First-principles data

r²SCAN+D4 predicts that Pt2Ag5H4 (No. 65) has a bulk modulus of 76 GPa.
r²SCAN+rVV10 gives CuRhTe (Pnma) a bulk modulus of 119 GPa.
PBEsol gives V3NiB5 (No. 63) a bulk modulus of 292 GPa.
r²SCAN+rVV10 gives RhPS (No. 198) a bulk modulus of 179 GPa.
r²SCAN+U predicts that Cu4Ti3O8 (R-3m) has a bulk modulus of 141 GPa.
r²SCAN+rVV10 predicts that LiBa2InTe3 (No. 164) has a bulk modulus of 30 GPa.
r²SCAN gives HfWRe2N6 (No. 20) a bulk modulus of 254 GPa.
r²SCAN gives PdBe2 (No. 194) a bulk modulus of 172 GPa.